DFT results

Crystal; Symmetry; Case; Theory; Remark; Strain energy (at 30% tensile strain) [meV/atom]
cubic Rh; Fm-3m, cubic; under uniaxial strain perpendicular to (100), in-plane lattice parameters fixed; r2SCAN meta-GGA; "run without spin, though a magnetic state lies lower at the highest stress; past the first instability in r2SCAN"; 845.9